First-principles data

Formula & Case & Functional & Remark & ⁷¹Ga quadrupole coupling C_Q (eQV_zz/h) [MHz] \\
\hline
InGaZnO$_4$ quenched into the amorphous state at 270 K ps⁻¹ & Ga atom (bonded to 4 O at 1.82 to 1.90 Å), sample 4, generated by quenching, no defect introduced & HSE06 on r²SCAN geometries & such values missed their lab check; a learned potential made the glass & -18.1 \\